1. Ti-Mn-Rh-Sn compound TiMnRhSn [F-43m]: mBEEF formation enthalpy -0.55 eV per atom
2. ordered Cs0.5Na0.5CdAs [P-3m1]: DFT-PBEsol formation enthalpy -0.35 eV per atom